Calculated properties

GaAs, boron–vacancy defect pair (B(Ga)–V(Ga)), charge -1, spin 1, about Cs symmetry, nucleus: As with 4 Ga at 2.45 to 2.48 Å, 7.9 Å from the atom with the most spin, mean of 2 alike by r2SCAN on HSE06 geometries -> quadrupole coupling eQVzz/h of ⁷⁵As 11.9 MHz, net spin on the atom (in its Voronoi cell) 0.042 electrons